Calculated properties

Q: What does GGA-PBE give for a (11-20)-oriented alpha-LiGaO2 surface (t_film = 8.7 Å)?
A: The electron affinity (EA) is 3.16 eV.

Task: estimate the GGA-PBE result for a neutral arsenic-on-cadmium antisite (4-fold site) in trigonal Cd2AsBr (space group P3m1) (pure-element reservoirs, 36-atom supercell) (remark: doubtful: it includes the strain energy of another functional's geometry).
Answer: formation energy 0.84 eV

Q: What does RPBE give for TaNbO5 (space group Pmn21)?
A: The enthalpy of formation is -2.73 eV/atom.

Q: What does GGA-PBE give for a neutral O interstitial in YSc2AlN4 (space group R3m) (32-atom cell, from the pure elements) (remark: doubtful: it includes the strain energy of another functional's geometry)?
A: The formation energy is 0.67 eV.

Q: What does GGA-PBEsol give for the (11-20) surface of AlB2-type ScB2 (space group P6/mmm) (6.3 Å film)?
A: The ⟨dNN⟩ is 1.942 Å, the distance between the top and bottom atomic planes of the slab is 4.906 Å and the shortest interatomic distance d_min is 1.630 Å.

Task: estimate the GGA-PBEsol result for tetragonal NaZnAs (space group P4/nmm).
Answer: G_VRH 23.56 GPa, Hill-averaged Young's modulus 59.56 GPa, c11 100.7 GPa, c12 15.25 GPa, c13 21.05 GPa and c33 67.35 GPa

Q: What does PET-OMat-S (machine-learned potential) give for Ti3NbN4 (space group R-3m)?
A: The average volume per atom is 10.0 Å3/atom.

Q: What does r²SCAN give for a neutral Si vacancy (site 2 of 2) in GeSi5N8 (space group I-4) (28-atom cell) (remark: doubtful)?
A: The largest atomic spin magnetic moment is 0.513 Bohr magnetons.